monoclinic ZrO2 (P21/c), interstitial C, net spin 1 μB at charge +3 and 0 μB at charge +2, in a metastable form at charge +2 | HSE06 + one-dimensional multiphonon theory (remark: one charge is never the lowest (negative U); other routes probably dominate; near or past the s-wave limit, so it only shows fast capture; such values missed their lab check badly, and real capture can be far faster) | electron capture cross section by direct multiphonon emission at 450 K for the defect in charge state +3: 5.4e-15 cm²